The reaction O-H* + HfCl4 → O-HfCl3* + HCl at a full inhibitor layer of phenylphosphonic acid (bound by PhPO3H2 + OH* → PC6H6O3* + H2O; 3.4 per nm²), less one molecule per cell, on amorphous SiO₂ with 4.1 OH/nm² (1.45 nm² cell, gas at 10 Pa) was studied in transition-state theory on ωB97M-V//r²SCAN+rVV10 (remark: not checked against measurements; one patch of a glass that a learned potential made; the slab has a lower form; with estimated vibrations), where its log10 of net reaction events per site per second at 150 °C, disregarding competing reactions equals -3.6, its log10 of net reaction events per site per second at 250 °C, disregarding competing reactions equals -0.4 and its log10 of net reaction events per site per second at 350 °C, disregarding competing reactions equals 1.8.
Within transition-state theory on HSE06-D3(BJ)//r²SCAN+rVV10, the reaction O-H* + HfCpCl3 → O-HfCl3* + CpH (HfCpCl3 = trichloro(cyclopentadienyl)hafnium) at a full inhibitor layer of acetylacetone (enol) (bound by Hacac + OH* → C5H7O2* + H2O; 3.3 per nm²), less one molecule per cell, on amorphous HfO₂ with 6.7 OH/nm² (1.19 nm² cell, gas at 10 Pa) (remark: not checked against measurements; one patch of a glass that a learned potential made; with estimated vibrations) is found to have a log10 of net reaction events per site per second at 150 °C, disregarding competing reactions of -11.6, a log10 of net reaction events per site per second at 250 °C, disregarding competing reactions of -9.7 and a log10 of net reaction events per site per second at 350 °C, disregarding competing reactions of -8.5.
The reaction [C5H9O2]* + Mo(CO)6 → [C5H9O2]Mo(CO)5* + CO at a full inhibitor layer of pivalic acid (bound by tBuCOOH → C5H9O2* + ½ H2; 3.9 per nm²) on clean TiN(100) (1.78 nm² cell, gas at 10 Pa) was studied in transition-state theory on r²SCAN+rVV10 (remark: not checked against measurements; from a constrained structure, not a true saddle; its electronic state is in doubt; the final products' energy is unknown; the reference layer relaxed to a lower form; with estimated vibrations), where its log10 of net reaction events per site per second at 150 °C, disregarding competing reactions equals -61.9, its log10 of net reaction events per site per second at 250 °C, disregarding competing reactions equals -50.4 and its log10 of net reaction events per site per second at 350 °C, disregarding competing reactions equals -42.6.
Within transition-state theory on r²SCAN+rVV10, the reaction Hf(NMe2)4 → C8H23HfN4* + H* (by C-H scission; Hf(NMe2)4 = tetrakis(dimethylamido)hafnium) at a full inhibitor layer of 1-octanethiol (bound by OctSH → C8H17S* + ½ H2; 6.1 per nm²) on bare W(110) surface (1.48 nm² cell, gas at 10 Pa) (remark: not checked against measurements; from a constrained structure, not a true saddle; the final products' energy is unknown; with estimated vibrations) is found to have a log10 of net reaction events per site per second at 150 °C, disregarding competing reactions of -137.5, a log10 of net reaction events per site per second at 250 °C, disregarding competing reactions of -112.5 and a log10 of net reaction events per site per second at 350 °C, disregarding competing reactions of -95.5.
Within transition-state theory on rev-vdW-DF2//r²SCAN+rVV10, the reaction Ru(tmm)(CO)3 → Ru(tmm)(CO)2* + CO* (Ru(tmm)(CO)3 = tricarbonyl(trimethylenemethane)ruthenium) at a full inhibitor layer of p-toluidine (bound by toluidine → C7H8N* + ½ H2; 4.0 per nm²), less one molecule per cell, on bare Cu(111) (1.48 nm² cell, gas at 10 Pa) (remark: not checked against measurements; from a constrained structure, not a true saddle; the inhibitors move aside, over an unknown barrier; the product can fall back, so it assumes a further step that takes 1 s; the top may be a constrained point on the way into the layer; with estimated vibrations) is found to have a log10 of net reaction events per site per second at 150 °C, disregarding competing reactions of -8.8, a log10 of net reaction events per site per second at 250 °C, disregarding competing reactions of -9.6 and a log10 of net reaction events per site per second at 350 °C, disregarding competing reactions of -10.2.
Within transition-state theory on r²SCAN+rVV10, the reaction Si(OH)(OtBu)3 → C12H27O4Si* + H* (by O-H scission; Si(OH)(OtBu)3 = tris(tert-butoxy)(hydroxy)silane) at a full inhibitor layer of butanethiol (bound by BuSH → C4H9S* + ½ H2; 5.7 per nm²), less one molecule per cell, on bare Ru(0001) surface (1.57 nm² cell, gas at 10 Pa) (remark: not checked against measurements; a structure isn't fully relaxed; a surface atom is drawn up, over an unknown barrier; from a constrained structure, not a true saddle; the final products' energy is unknown; the inhibitors move aside, over an unknown barrier; with estimated vibrations) is found to have a log10 of net reaction events per site per second at 150 °C, disregarding competing reactions of -65.7, a log10 of net reaction events per site per second at 250 °C, disregarding competing reactions of -53.6 and a log10 of net reaction events per site per second at 350 °C, disregarding competing reactions of -45.4.